DFT results

* aluminum nitride, Zn_i: DFT-HSE06 (remark: a lower state may be missing; a charge may not be stable; this method missed its lab check) q_min (lowest stable charge state) -1 e
* Ti(CH3)(NH2)Cl3* fragmentation step giving Ti(CH3)Cl3* + NH2* on a TiN(100) slab with an N/Ti mixed termination: rev-vdW-DF2 Ti-N bond length in the transition state (breaking bond) 3.01 Å, absolute value of the transition-state imaginary frequency, frozen slab 170 1/cm, transition-state net Bader charge of the adsorbate -1.16 e, ZPE correction to Ea,fwd -0.02 eV
* the reaction Al(acac)Cl* → Al(acac)* + Cl* on Al/Ni-terminated NiAl(110), acac: acetylacetonate: rev-vdW-DF2 Al-Cl bond length in the transition state (breaking bond) 4.36 Å, absolute value of the transition-state imaginary frequency, frozen slab 19 1/cm, transition-state net Bader charge of the adsorbate 0.23 e, ZPE correction to Ea,fwd -0.01 eV
* atomic F adsorbed on bare NiSi(010), in the setting Pnma, whose b is the shortest axis, coverage 0.89 per nm²: vdW-DF2 (remark: the thin slab distorts; the surface is metastable, as it has a lower form) d_min(F_ads-Si_surf) 1.65 Å
* N at the coincidence interface of Ir(111) with β-Si3N4(0001), most stable interstitial site, one solute atom per 1.60 nm², matched at 25:3 surface cells, rotated by 30°, Si3N4 strained by 3.2% and 3.2%: DFT-r2SCAN (remark: not checked against measurements; an idealized interface, with no sites tried inside the Si3N4) solute segregation energy, referenced to an interstitial site in bulk Ir (negative values favour segregation) -2.38 eV
* cubic carbon (space group Fd-3m), B_i, neutral, 1 unpaired electron: HSE06 (partly with r2SCAN force constants) + T-matrix and Boltzmann transport (remark: the same calculation in r2SCAN missed its lab check; leaves out scattering by the defect's spin or reorientation; from a small supercell, whose images affect the defect strongly) defect concentration for a 10% reduction in lattice thermal conductivity at 300 K 1.6e+18 cm⁻³, defect concentration for a 50% reduction in lattice thermal conductivity at 300 K 2.3e+19 cm⁻³
* bare Cu(111), surface Cu atom (bonded to 9 Cu, and to Sn of the adsorbate; 0.1 Å below the adsorbate-free surface's top heavy atom) beside reacted SnI4 (split into I2Sn (on Cu) and 2 × I (on Cu)), coverage 1.14 per nm²: PBEsol ΔSCF on r2SCAN+rVV10 geometries (remark: its lab check passed, but had no case like this; other products may be lower) Cu 2p3/2 XPS peak position on a Fermi-referenced binding-energy scale calibrated with one measured line 933.02 eV, XPS chemical shift of Cu 2p3/2 from the substrate component 0.21 eV
* gaseous IrCp(C2H4), name: (cyclopentadienyl)(ethylene)iridium: ωB97X-D3(BJ) zero-point energy EZP 3.764 eV
* gas-phase reaction CH3Br → CH3 + Br: r2SCAN-D4//PBE0-D3(BJ) ΔH_diss(298 K) of the bond 276.4 kJ mol⁻¹
* amorphous indium-zinc oxide (2:1 In:Zn), In atom (with a share of the trapped electrons; neighbours O at 2.14, 2.23 and 2.45 Å; H at 1.97 Å; nearest metal In at 3.24 Å; 1.52 Å from the defect) at an O vacancy holding one H (charge -1; as H on metal; the missing O was bonded to 3 In; nearest metals In at 1.5 Å, In at 2.1 Å, In at 2.4 Å, Zn at 2.4 Å and In at 3.6 Å): LAK on r2SCAN geometries (remark: such values missed their lab check, which had only other elements; a learned potential made the glass; it may ionize in a larger cell; metals trap two of the electrons, and in HSE06 such forms are almost never as stable as charge +1; includes a lasting rearrangement of the glass) ¹¹⁵In quadrupolar coupling constant C_Q 189 MHz, ηQ 0.64
* the aqueous cleavage of the Ga-P bond of Ga(OH)2(H2O)-PH2 (a cluster model of GaP) by OH⁻, 3 further explicit waters, etchant at 1 mol/L, hydrolysis: LC-ωPBE-D3(BJ)/SMD//B3LYP-D4 (remark: this method missed its lab check; the change with temperature is unreliable; the metal has fewer neighbors than in many solids, so may react far more easily than its film; the metal may hold too few waters; ωB97M-V's barriers on metals are below measured ones) log10(k_Eyring/s⁻¹) per bond at 80 °C with 1 mol/L etchant -1.0
* amorphous Al2O3/amorphous InGaZnO4 heterostructure, O atom (bonded to 2 Zn at 2.03 to 2.08 Å and 2 In at 2.11 to 2.14 Å; 7.0 Å into the amorphous InGaZnO4 from the interface) in a stack: PBEsol ΔSCF on HSE06 geometries (remark: atoms' shifts narrowly missed their lab check; one small model of the interface) O 1s XPS peak shift towards higher binding energy from the average position inside the amorphous InGaZnO4 -0.30 eV, O 1s binding-energy shift in the initial-state approximation, referenced to the mean line inside the amorphous InGaZnO4 layer -0.25 eV, final-state contribution to the O 1s core-level shift relative to the mean line inside the amorphous InGaZnO4 -0.05 eV
* gas-phase reaction MoOI3 → MoOI2 + I: ωB97M(2)//PBE0-D3(BJ) (remark: not checked against measurements) enthalpy of reaction at 298 K 216.3 kJ mol⁻¹
* Ca- and Nb-codoped o-Hf0.5Zr0.5O2 (Pca2₁), Ca at 6.25% and Nb at 12.5% of the cation sublattice, stress-free, one quasi-random Hf13Zr13Nb4Ca2O64 cell: DFT-HSE06 εr^S (static, mean) 26.3, εaa(0) at fixed strain, a being the long axis 21.9, κ along b (static, fixed strain) 29.2, κ along the polar axis c (static, fixed strain) 27.8
* wurtzite AlN(0001) sandwiched between short-circuited N-terminated MoN(0001) electrodes, 8 cation planes thick, NiAs-type MoN strained to fit the film, abrupt single-domain model, planes counted from the interface that the polarization points away from: r2SCAN+rVV10 (remark: not checked against measurements; an electrode reconstructed) out-of-plane polar off-centering of cations relative to anions in cation plane 1 0.50 Å, out-of-plane polar off-centering of cations relative to anions in cation plane 2 0.58 Å, out-of-plane polar off-centering of cations relative to anions in cation plane 3 0.60 Å, out-of-plane polar off-centering of cations relative to anions in cation plane 4 0.60 Å, out-of-plane polar off-centering of cations relative to anions in cation plane 5 0.60 Å, out-of-plane polar off-centering of cations relative to anions in cation plane 6 0.60 Å
* reaction Mo(N(CH3)2)N* → Mo(N(CH3)2)* + N* on Mo/N-terminated β-Mo2N(001): rev-vdW-DF2 Mo-N bond length in the transition state (breaking bond) 2.77 Å, absolute value of the transition-state imaginary frequency, frozen slab 53 1/cm, transition-state net Bader charge of the adsorbate -1.09 e, ZPE correction to Ea,fwd -0.04 eV
* α-cristobalite SiO2(101) with 4.9 single silanols per nm², reaction O-H* + SiCl4 → O-SiCl3* + HCl (first ligand exchange), 1.63 nm² cell: r2SCAN+rVV10 (remark: not checked against measurements) adsorption energy before reaction, E(adsorbed) − E(separated) -0.41 eV, reaction energy from separated reactants to separated products -0.48 eV, E_rxn with the gaseous product still adsorbed, relative to the separated reactants -0.93 eV, desorption energy of the volatile product 0.45 eV
* Al2O3(0001) (α phase, clean surface), ordered monolayer of the amine C8H19N (R-NH2 → RNH2*, R = octyl): r2SCAN+rVV10 on rev-vdW-DF2 geometries (remark: this kind of calculation missed its lab check) surface density that minimises the energy per adsorbed molecule (2.56, 3.41 and 5.11 compared) 2.56 molecules/nm²
* TiSi2 (space group Fddd), Ag on Si's site, with a the shortest axis and c the longest: r2SCAN + defect scattering theory (remark: not checked against measurements) Tr(Δρ0)/(3c) (c → 0) 21.6 μΩ cm per at.%, dilute-limit defect resistivity per at.% for current along a 20.2 μΩ cm per at.%, dilute-limit defect resistivity per at.% for current along b 20.8 μΩ cm per at.%, dilute-limit defect resistivity per at.% for current along c 23.9 μΩ cm per at.%
* polar orthorhombic ZrO2 (S.G. 29, Pca21), 1.56% O site vacancies, uncompensated, (111) film at +2% biaxial strain, Zr32O63 cell: DFT (LDA) (remark: not checked against measurements) εr^S (static, mean) 26.9, static dielectric constant normal to the film at fixed strain 26.0, ε∞ (mean) 5.79, εaa(0) at fixed strain, a being the long axis 22.7, κ along b (static, fixed strain) 29.2, κ along the polar axis c (static, fixed strain) 28.9
* β-Si3N4(0001) slab terminated by 6.0 NH2 and 6.0 NH per square nanometer of surface, N atom (in F5H5HfN3W; bonded to 3 H and Hf; donating an H bond to F, donating an H bond to N) of the adsorbed product of the step Hf-N-H* + WF6 → Hf-N-WF5* + HF (earlier: HfCl4 binds at N-H and loses Cl as HCl, then NH3 replaces the grafted group's Cl with NH2, releasing HCl (three times)), coverage 0.67 per nm²: PBEsol ΔSCF on r2SCAN+rVV10 geometries (remark: not checked against measurements; the product may have lower forms) N 1s CLS relative to N coordinated to 3 H in an isolated NH3 molecule -1.69 eV
* amorphous Si44O66 (SiOₓ, x = 1.5), reaction Si-Si + HF → Si-F + H-Si of one molecule with one Si-Si bond, at one 2.42 Å bond picked for a low transition state, with the attacked Si bonded to 2 O and 2 Si, and the leaving Si to 2 O and 2 Si at angles of 101°, 105° and 125° to the bond: r2SCAN on r2SCAN+rVV10 geometries (remark: the same calculation in r2SCAN+rVV10 missed its lab check on reaction energies; the glass is a bond-switching model) reaction energy ΔE referenced to the isolated molecule and the bare glass, negative if favorable -1.72 eV
* clean Mo(110), N atom (bonded to H, C and N, and to Mo of the surface) of intact adsorbed benzotriazole, coverage 0.89 per nm²: RPBE ΔSCF on r2SCAN+rVV10 geometries (remark: its lab check passed, but had no case like this) N 1s XPS peak position on a Fermi-referenced binding-energy scale calibrated with one measured line 400.54 eV
* Y-doped wurtzite Al0.75Sc0.25N with Y on 4.17% of cation sites, stress-free, one quasi-random Al34Sc12Y2N48 cell: DFT-r2SCAN (remark: the same calculation in r2SCAN+rVV10 missed its lab check) ε∞,⊥ 4.90, high-frequency relative permittivity ε∞ along c 5.08